With CCSD(T)//ωB97X-D3(BJ), we obtain for dissociative electron capture by gaseous GaFBr to give GaBr + F⁻ (remark: not checked against measurements) a thermochemical threshold energy at 0 K of -0.21 eV.
With DD-PBE0 on r²SCAN+rVV10 geometries, we obtain for perovskite-structured SrSnO3 (coherent (110) layer, biaxial misfit strain um = 0%, Pnma phase) (remark: not checked against measurements; functionals give different space groups) a theoretical band gap of 4.1 eV.
Calculations on the reaction Rh(CO)* → Rh* + CO* on Al/Rh-terminated RhAl(110) with harmonic transition-state theory on optB88-vdW//rev-vdW-DF2 (remark: the same calculation in rev-vdW-DF2 missed its lab check on barriers) yield a log10 of the forward rate constant in s⁻¹ (200 °C) of 7.7, a log10 of the forward rate constant in s⁻¹ (300 °C) of 8.5, a log10 of the forward rate constant in s⁻¹ (400 °C) of 9.1 and a log10 of the backward rate constant in s⁻¹ (300 °C, per site at unit coverages) of 10.1.
With r²SCAN+rVV10//rev-vdW-DF2, we obtain for CCCCC(a) → CCCC(a) + C(a) on the Si-terminated (111) face of the C54 polymorph of TiSi2 (remark: the same calculation in rev-vdW-DF2 missed its lab check; the surface itself rearranges; the barrier may be too low, as DFT didn't follow the whole path) an activation barrier from the adsorbed reactant of 1.52 eV.
With r²SCAN+rVV10, we obtain for SiMe3Cl adsorbed on bare Si0.5Ge0.5(100), with buckled dimers (p(2×2)) (coverage 0.82 per nm², reacted: split into SiC3H9 (on Ge) and Cl (on Si), 1 Si-Cl bond opened) (remark: this method missed its lab check; one random arrangement of the alloy; other products may be lower) a reactive adsorption energy from the gas (negative if exothermic) of -2.00 eV.
With r²SCAN+rVV10, we obtain for monolayer WSe2 with an adsorbed Bi_4 cluster (energetically best arrangement flat on the substrate) a shortest Bi-Bi distance within the cluster of 2.94 Å, a shortest distance to a surface Se atom of 3.74 Å, a net Bader charge on the cluster of 0.16 e, a net Hirshfeld spin moment on the cluster of 0.0 μB and an adhesion energy against the free cluster frozen in this shape (positive if bound) of 0.82 eV.
With PBEsol (partly with r²SCAN force constants) + T-matrix and Boltzmann transport, we obtain for an Al dopant on a C site (Al_C) in 4H-SiC (4H polytype, C(h) site, q = -1, no phonon-carrier scattering, defect concentration 1×10²⁰ cm⁻³) (remark: the same calculation in r2SCAN missed its lab check on dopants that give free carriers; the defect's scattering is probably a little low; from a small supercell, whose images affect the defect strongly) a mean phonon-defect scattering rate (2 THz) of 0.45 ns⁻¹, a mean phonon-defect scattering rate (3 THz) of 2.8 ns⁻¹, a mean phonon-defect scattering rate (4 THz) of 16 ns⁻¹, a mean phonon-defect scattering rate (6 THz) of 170 ns⁻¹, a mean phonon-defect scattering rate (8 THz) of 180 ns⁻¹ and a mean phonon-defect scattering rate (12 THz) of 130 ns⁻¹.
Calculations on the [011] step on the (100) surface of Ir (space group Fm-3m, no. 225) (unreconstructed, monatomic height) with DFT-PBEsol (remark: the same calculation in r2SCAN+rVV10 missed its lab check; not converged with the slab's thickness or the k-mesh) yield a step formation energy per length (extrapolated to an isolated step from terraces 4.1 to 14.9 Å wide) of 74.6 meV/Å.
With scalar-relativistic ωB97M-V, we obtain for an isolated pair of neutral Ca and Ti atoms (lowest electronic state found, relative to the separate atoms) (remark: not checked against measurements) an interaction energy (1.8 Å apart) of 3.826 eV, an interaction energy (2 Å apart) of 2.163 eV, an interaction energy (2.2 Å apart) of 1.338 eV and an interaction energy (2.4 Å apart) of 0.947 eV.
With RPBE at r²SCAN's lattice, we obtain for interstitial Si (Si_i) in β-Si3N4 (q = -1, point group Cs) a bond length Si-N (at the defect) of 2.114 Å.
Calculations on the gas-phase dissociative electron attachment e⁻ + WF6(PMe3) → WF5(PMe3) + F⁻ with ωB97M-V//ωB97X-D3(BJ) (remark: not checked against measurements) yield a thermochemical threshold energy at 0 K of 0.56 eV.
Calculations on adsorbed cyclo[CH2CH2CH2CH2CHCH] on the Ru/Si-terminated CsCl-type RuSi(110) surface with RPBE//rev-vdW-DF2 (remark: the same calculation in rev-vdW-DF2 missed its lab check) yield an adsorption energy (negative if bound) of 0.31 eV and a formation energy (against CH4(g) and H2(g)) of 6.33 eV.
Calculations on a N dopant on an O site (N_O) in rutile SnO2 (space group P42/mnm, no. 136) (charge 0, spin 1/2, about C2v symmetry, nucleus: N with 3 Sn at 2.10 to 2.11 Å, part of the defect and with the most spin) with DD-PBE0 on HSE06 geometries yield an isotropic ¹⁴N hyperfine coupling a of 30.8 MHz, an axial ¹⁴N hyperfine coupling b (A∥ = a + 2b) of 41.5 MHz, a quadrupole coupling eQVzz/h of ¹⁴N of 4.35 MHz and a net spin on the atom (in its Voronoi cell) of 0.938 electrons.
With B2GP-PLYP-D3(BJ)//ωB97X-D3(BJ), we obtain for the gas-phase dissociative electron attachment e⁻ + HMe-amd → Me-amd⁻ + H (parent molecule: N,N'-dimethylacetamidine) (remark: not checked against measurements) a thermochemical threshold energy at 0 K of 2.29 eV.
With RPBE//rev-vdW-DF2, we obtain for the (10-12) facet of WAl5 (space group P6322, no. 182) (outer planes as cut: Al2/AlW/Al2/Al2 at depths of 0.0/0.5/1.0/1.5 Å) (remark: not checked against measurements) a work function of 4.3 eV.
With DFT (r2SCAN), we obtain for layered hexagonal (held flat) AlN with Sc on 50% of the cation sites (clamped to the wurtzite phase's (0001) plane at -3% biaxial strain, one quasi-random Al24Sc24N48 cell) (remark: not checked against measurements) a lattice constant a of 3.275 Å and a lattice constant c of 4.608 Å.
Calculations on an inhibitor layer of pyrrole (bound by pyrrole → C4H4N* + ½ H2) on bare (110) face of tungsten (supercell area of 1.48 nm²) with optB88-vdW//r²SCAN+rVV10 (remark: r2SCAN+rVV10 missed its lab check on layers' densities and losses) yield a reaction energy per added molecule (from 0 to 0.7 per nm²) of -1.70 eV, a reaction energy per added molecule (from 0.7 to 1.3 per nm²) of -1.68 eV, a reaction energy per added molecule (from 1.3 to 2 per nm²) of -1.52 eV, a reaction energy per added molecule (from 2 to 2.7 per nm²) of -1.41 eV, a reaction energy per added molecule (from 2.7 to 3.4 per nm²) of -0.47 eV and a reaction energy per added molecule (from 3.4 to 4 per nm²) of -0.58 eV.
Calculations on an O atom (bonded to 1 In, 2 Ga and 1 Zn; 3.94 Å from the defect) at interstitial H (charge +1; as a hydroxyl; nearest metals In at 2.7 Å, Ga at 2.7 Å, In at 2.8 Å, In at 2.8 Å and Ga at 3.2 Å) in amorphous indium gallium zinc oxide with an atomic ratio of In:Ga:Zn = 4:2:3 with DFT (r2SCAN) (remark: such values missed their lab check; a learned potential made the glass) yield a quadrupole coupling C_Q of ¹⁷O of 3.28 MHz and a field-gradient asymmetry η of 0.74.
Calculations on Pd5ZnSe (space group P4/mmm, no. 123) (structure optimized with r2SCAN) with r²SCAN+SOC + Boltzmann transport with a constant mean free path (remark: the same calculation in r2SCAN missed its lab check) yield an apparent carrier density from the size of the mean Hall coefficient at 295 K of 1.90 ×10²² cm⁻³ and a Hall mobility at 295 K per nm of mean free path of 1.12 cm²/(V s).
Calculations on an O atom (bonded to 1 In and 3 Zn; 3.06 Å from the defect) at an O vacancy (charge +2; the missing O was bonded to 2 In and 2 Zn; nearest metals Zn at 1.8 Å, In at 2.3 Å, Zn at 2.9 Å, In at 2.9 Å and Zn at 3.2 Å) in amorphous In-Ga-Zn oxide (In:Ga:Zn = 2:1:2) with LAK on r²SCAN geometries (remark: such values missed their lab check; a learned potential made the glass) yield a quadrupole coupling C_Q of ¹⁷O of -2.67 MHz.
With HSE06 on r²SCAN+rVV10 geometries, we obtain for monoclinic (P21/c) HfO2 with Ba on 3.12% of the cation sites and compensating vacancies on 1.56% of the O sites (clamped to the polar phase's (111) plane at +2% biaxial strain, in its own lowest orientation, one quasi-random Hf31BaO63 cell) (remark: not checked against measurements) a highest filled level relative to the polar Pca21 film's (aligned at the anions) of -0.02 eV and a lowest empty level relative to the polar Pca21 film's (aligned at the anions) of -0.04 eV.
With TASK, we obtain for extra H atom at an interstitial site near the amorphous ZrO2/amorphous SiO2 interface (1.3 Å inside a-SiO2 from interface 1, coordinated by 1 O (q = +1) or 1 Si (q = -1)) (remark: one site in one model; shallow levels aren't counted; its depth differs with its charge) a stable charge with the Fermi level at the VBM of amorphous ZrO2 of 1 e and a stable charge with the Fermi level at the CBM of amorphous ZrO2 of -1 e.
Calculations on L12 NbZn3 with DFT-PBEsol yield a lattice constant a of 3.878 Å. In the lab, it shows a = 3.934 Å (cubic, ordered Cu3Au-type arrangement, X-ray powder diffraction).
Calculations on the reaction aniline → NHPh* + H* (by N-H scission) on (0001)-oriented hexagonal La2O3 with a hydroxyl-terminated surface carrying 10.0 OH sites per nm² (supercell area of 1.20 nm²) with HSE06-D3(BJ)//r²SCAN+rVV10 (remark: r2SCAN+rVV10 missed its lab check on barriers; the slab has a lower form; the surface has many forms, and lower ones may exist) yield a transition-state energy (relative to the separated reactants) of -0.94 eV.